DFT results

Cu(100) on top of CdUO4(010)
functional: r²SCAN+rVV10
smallest cross-interface atomic separation: 2.01 angstrom
interface dipole Δ: -0.308 eV

IrF3(01-12) on top of InTaO4(010)
functional: r²SCAN+rVV10
interfacial work of separation: 1.59 J m-2
smallest cross-interface atomic separation: 2.10 angstrom
interface dipole Δ: 1.62 eV

BaHfN2(001) on top of BaZrO3(100)
functional: r²SCAN+rVV10
interfacial work of separation: 2.97 J m-2
smallest cross-interface atomic separation: 2.20 angstrom
interface dipole Δ: -2.06 eV

Ti3Al(10-10) on top of rhombohedral CuAlO2(01-12)
functional: r²SCAN+rVV10
smallest cross-interface atomic separation: 1.95 angstrom
interface dipole Δ: 0.375 eV

trigonal Si3N4(10-10)/GdScO3(100) junction
functional: r²SCAN+rVV10 with HSE06 band edges
remark: 4f levels left out
valence-band offset (Si3N4 minus GdScO3): 1.87 eV
conduction-band offset (Si3N4 minus GdScO3): 1.73 eV

intermetallic Hf3Co2Zn3 (P-62m)
functional: DFT-r2SCAN
formation energy: -0.3 eV/atom

Hf2ZnN (P63/mmc), partner: MgO(001)
functional: DFT-r2SCAN
adhesion energy per unit area on MgO(001) from r2SCAN DFT: 0.63 J m-2
r2SCAN wetting ratio W_a/W_c on MgO(001) substrates: 0.18

GaAs/In0.125Al0.3125Ga0.5625As0.5P0.4375Sb0.0625 on GaAs(001)
functional: HSE06 + SOC
conduction-band offset (In0.125Al0.3125Ga0.5625As0.5P0.4375Sb0.0625 minus GaAs): 0.318 eV
valence-band offset (GaAs minus In0.125Al0.3125Ga0.5625As0.5P0.4375Sb0.0625): 0.176 eV
calculated energy gap of GaAs: 1.30 eV

HfN(100) on top of CdTe(110)
functional: r²SCAN+rVV10
remark: this method failed a lab check: work of separation
interfacial work of separation: 1.12 J m-2

junction between SiSn (3.125% Sn) and SiGe (59.375% Ge) (substrate: Si(001))
functional: HSE06 + SOC
conduction-band offset (Si0.40625Ge0.59375 minus Si0.96875Sn0.03125): 0.223 eV
valence-band offset (Si0.96875Sn0.03125 minus Si0.40625Ge0.59375): -0.480 eV
calculated energy gap of Si0.96875Sn0.03125: 0.971 eV
calculated energy gap of Si0.40625Ge0.59375: 0.713 eV

Rb2LaNb2O7Cl (P4/mmm)
functional: an optimally tuned hybrid with spin-orbit coupling
calculated bandgap energy: 4.7 eV

amorphous P0.8La0.2O2.3/4H-SiC interface
functional: r²SCAN with hybrid band edges
remark: a learned potential made the glass; this method failed a lab check: barrier for electrons
electron tunneling barrier: 4.64 eV